First-principles data

Crystal; Symmetry; Functional; Remark; Formation energy from the elements [eV/atom]
Ba2SnBiO6; Fm-3m; BLYP; doubtful: it includes the strain energy of another functional's geometry; -1.9
tetragonal ZrMo₄N₄; I4/m; LDA; doubtful: it includes the strain energy of another functional's geometry; -0.9
orthorhombic PtIrSi₂; Pmn2₁; vdW-DF-cx; doubtful: it includes the strain energy of another functional's geometry; -0.7
Sr2GaNbO6; Fm-3m; r2SCAN+D3(BJ)-ATM; -; -3.0
rhombohedral GaAuCaBa; R3m; HSE06; doubtful: it includes the strain energy of another functional's geometry; -0.5
tetragonal ordered HfIn₀.₅Al₀.₅; I-4m2; MACE-MPA-0 (machine-learned potential); -; -0.2
orthorhombic CdZnCa₂Ba₂S₆; Amm2; LAK; doubtful: it includes the strain energy of another functional's geometry; -1.9
orthorhombic Zn₃BeSeTeS₂; Pmm2; PET-OMat-S (machine-learned potential); -; -0.7